Q: What does HISS give for oxygen vacancy near the a-Hf₀.₅Zr₀.₅O₂/a-SiO₂ interface (2.7 Å from interface 1 in a-Hf₀.₅Zr₀.₅O₂, coordinated by 2 Hf and 1 Zr) (remark: one site in one model; a metastable level in HSE06; includes a wider rearrangement of the stack; not converged with the cell's size; the same calculation in HSE06 missed its lab check)?
A: The +1/0 CTL referenced to the VBM of amorphous Hf₀.₅Zr₀.₅O₂ is 4.98 eV.